{"compound": "MgHfIrAl", "space_group": "F-43m", "method": "DFT-r2SCAN", "directionally averaged hole effective mass (harmonic mean) [m0]": 0.613, "median optical transition energy [eV]": 3.705}
{"compound": "MgCdGe2P3As", "space_group": "P1", "method": "DFT (LDA)", "directionally averaged hole effective mass (harmonic mean) [m0]": 0.178}
{"compound": "AgInS2O8", "space_group": "C2/m", "method": "DFT-PBEsol", "remark": "doubtful", "directionally averaged hole effective mass (harmonic mean) [m0]": 3.909}
{"compound": "Ga2S5", "space_group": "C2/m", "method": "r²SCAN+D3(BJ)", "remark": "doubtful", "directionally averaged hole effective mass (harmonic mean) [m0]": 0.907}
{"compound": "InAl7N5AsP2", "space_group": "Pm", "method": "DFT-HSE06", "directionally averaged hole effective mass (harmonic mean) [m0]": 0.372, "energy relative to the composition-weighted average of InAl7N5P3 and InAl7N5As3 in their Pm forms [meV per atom]": -4.565}
{"compound": "Rb2YBiTe4", "space_group": "P2/m", "method": "AM05", "directionally averaged hole effective mass (harmonic mean) [m0]": 0.534}
{"compound": "TiSnPtS6", "space_group": "R3", "method": "r²SCAN+D3(BJ)", "directionally averaged hole effective mass (harmonic mean) [m0]": 1.039}
{"compound": "SbSeS", "space_group": "Cm", "method": "r²SCAN+rVV10", "directionally averaged hole effective mass (harmonic mean) [m0]": 0.527}
{"compound": "ordered Ga0.25Al0.75As0.75Sb0.25", "space_group": "R3m", "method": "optPBE-vdW", "directionally averaged hole effective mass (harmonic mean) [m0]": 0.143, "maximum zone-centre vibrational frequency of the computational cell [1/cm]": 360.4}
{"compound": "K2SnZn2Te4", "space_group": "C2/m", "method": "DFT-r2SCAN", "directionally averaged hole effective mass (harmonic mean) [m0]": 0.528}
{"compound": "Sr2ZnO2ClBr", "space_group": "I4mm", "method": "MS1", "directionally averaged hole effective mass (harmonic mean) [m0]": 0.718}
{"compound": "Pb5CdSe3Te3", "space_group": "P3m1", "method": "DFT-r2SCAN", "directionally averaged hole effective mass (harmonic mean) [m0]": 0.212}
{"compound": "Na2PtS2", "space_group": "Immm", "method": "DFT-r2SCAN", "directionally averaged hole effective mass (harmonic mean) [m0]": 1.130}
{"compound": "Cu2Ga2SeS3", "space_group": "C2", "method": "HSEsol", "directionally averaged hole effective mass (harmonic mean) [m0]": 0.408, "Voigt–Reuss–Hill shear modulus [GPa]": 37.73, "Young's modulus E in the Hill approximation [GPa]": 98.51, "maximum zone-centre vibrational frequency of the computational cell [1/cm]": 366.5, "energy relative to the composition-weighted average of CuGaSe2 and CuGaS2 in their I-42d forms [meV per atom]": 5.084, "ν (Hill average)": 0.305}
{"compound": "KTlTeSe4", "space_group": "Cm", "method": "DFT-PBEsol", "directionally averaged hole effective mass (harmonic mean) [m0]": 0.497, "Voigt–Reuss–Hill shear modulus [GPa]": 10.91, "Young's modulus E in the Hill approximation [GPa]": 28.53, "ν (Hill average)": 0.307, "longitudinal wave velocity of the polycrystalline aggregate [km s⁻¹]": 2.622}
{"compound": "K2TaBiO6", "space_group": "Fm-3m", "method": "DFT (LDA)", "remark": "doubtful", "directionally averaged hole effective mass (harmonic mean) [m0]": 1.428}
{"compound": "InGa5P3As3", "space_group": "P3m1", "method": "DFT-PBEsol", "remark": "doubtful: the gap is so narrow that the bands may be inverted", "directionally averaged hole effective mass (harmonic mean) [m0]": 0.176}
{"compound": "Li2HgCl3I", "space_group": "P1", "method": "DFT-r2SCAN", "remark": "doubtful", "directionally averaged hole effective mass (harmonic mean) [m0]": 2.327}
{"compound": "CsSbCl6", "space_group": "R-3", "method": "WC", "remark": "doubtful", "directionally averaged hole effective mass (harmonic mean) [m0]": 3.907}
{"compound": "CsScTe2", "space_group": "Ama2", "method": "SOGGA", "directionally averaged hole effective mass (harmonic mean) [m0]": 1.388}
{"compound": "Ba2Sb2Se5", "space_group": "P2_1/c", "method": "TASK", "directionally averaged hole effective mass (harmonic mean) [m0]": 0.673}
{"compound": "Pb2Cl5F", "space_group": "I4mm", "method": "HISS", "directionally averaged hole effective mass (harmonic mean) [m0]": 0.799}
{"compound": "Li2MgGeTe4", "space_group": "I-4", "method": "AM05", "directionally averaged hole effective mass (harmonic mean) [m0]": 0.399}
{"compound": "Ca2CdSeO6", "space_group": "R-3", "method": "DFT-HSE06", "remark": "doubtful", "directionally averaged hole effective mass (harmonic mean) [m0]": 2.369}
{"compound": "Mg3BeSeTe3", "space_group": "Pmm2", "method": "DFT-PBEsol", "remark": "doubtful", "directionally averaged hole effective mass (harmonic mean) [m0]": 0.506}
{"compound": "Cs2ScLuS4", "space_group": "P-3m1", "method": "r²SCAN+D3(BJ)-ATM", "directionally averaged hole effective mass (harmonic mean) [m0]": 0.651}
{"compound": "CuMg2AlTe4", "space_group": "I-42m", "method": "EV93", "directionally averaged hole effective mass (harmonic mean) [m0]": 0.621}
{"compound": "PbCd4SeTe4", "space_group": "R3m", "method": "rev-vdW-DF2", "directionally averaged hole effective mass (harmonic mean) [m0]": 0.260}
{"compound": "Zn3Se2Te", "space_group": "C222", "method": "DFT-r2SCAN", "directionally averaged hole effective mass (harmonic mean) [m0]": 0.384}
{"compound": "BSiAsN4", "space_group": "R3", "method": "r²SCAN+rVV10", "directionally averaged hole effective mass (harmonic mean) [m0]": 1.301}
{"compound": "HfAuAl", "space_group": "F-43m", "method": "PBEsol+SOC", "directionally averaged hole effective mass (harmonic mean) [m0]": 1.243}
{"compound": "Tl2GeClBr3", "space_group": "Immm", "method": "DFT-r2SCAN", "directionally averaged hole effective mass (harmonic mean) [m0]": 0.145}